Calculated properties

r²SCAN predicts that GdScS3 (space group Pnma) has a compression modulus of 80 GPa.
r2SCAN+rVV10 gives WAs2Te2 (space group P3m1) a rigidity modulus of 21 GPa and a Young's modulus of 53 GPa.
r2SCAN+rVV10 predicts that thortveitite-type In2Ge2O7 (space group C2/m) has a compression modulus of 151 GPa.
r²SCAN predicts that the CdZnInAlAs2S2(100) surface (space group P21) has an IP of 5.5 eV.